Computed values

Crystal & Symmetry & Functional & Result \\
\hline
HfIn & C2/m & DFT (r2SCAN) & resistivity × MFP, worst axis 21.8 ×10⁻¹⁶ Ω m² \\
HfRuSi2 & Immm & DFT (r2SCAN) & resistivity × MFP, worst axis 50.9 ×10⁻¹⁶ Ω m² \\
MgIr$_2$ & P6$_3$/mmc & DFT (r2SCAN) & resistivity × MFP, worst axis 11.5 ×10⁻¹⁶ Ω m² \\
La2Pd4GaSb3 & P-4m2 & DFT (r2SCAN) & resistivity × MFP, worst axis 27.6 ×10⁻¹⁶ Ω m² \\
BaMg$_2$Si$_2$ & P4/nmm & DFT (r2SCAN) & resistivity × MFP, worst axis 463 ×10⁻¹⁶ Ω m² \\
MgAg5Ga2 & I4/mmm & DFT (r2SCAN) & resistivity × MFP, worst axis 10.1 ×10⁻¹⁶ Ω m² \\
Au2InBi & R-3m & DFT (r2SCAN) & resistivity × MFP, worst axis 9.38 ×10⁻¹⁶ Ω m² \\
ScAgIn & P6$_3$/mmc & DFT (r2SCAN) & resistivity × MFP, worst axis 18.1 ×10⁻¹⁶ Ω m²; spin polarisation of the current 0.0 % \\
Ca$_2$Rh$_2$GaSn$_3$ & Cm & DFT (r2SCAN) & resistivity × MFP, worst axis 22.4 ×10⁻¹⁶ Ω m² \\
NbCu$_3$Zn$_2$ & P4/mmm & DFT (r2SCAN) & resistivity × MFP, worst axis 17.7 ×10⁻¹⁶ Ω m² \\
NbCrPd$_6$ & P4/mmm & DFT (r2SCAN) & resistivity × MFP, worst axis 52.8 ×10⁻¹⁶ Ω m² \\
BaMg$_2$Zn$_4$Al & R$\bar{3}$m & DFT (r2SCAN) & resistivity × MFP, worst axis 48.3 ×10⁻¹⁶ Ω m² \\
orthorhombic palladium monosilicide & - & DFT (r2SCAN) & resistivity × MFP, worst axis 17.4 ×10⁻¹⁶ Ω m² \\
Sr$_2$RhAs$_2$ & C2/m & r2SCAN+rVV10 & resistivity × MFP, worst axis 76.7 ×10⁻¹⁶ Ω m² \\
NiSiSb & P2$_1$/c & DFT (r2SCAN) & resistivity × MFP, worst axis 84.5 ×10⁻¹⁶ Ω m² \\
BaAgAu$_4$In$_2$ & R$\bar{3}$m & DFT (r2SCAN) & resistivity × MFP, worst axis 57.3 ×10⁻¹⁶ Ω m² \\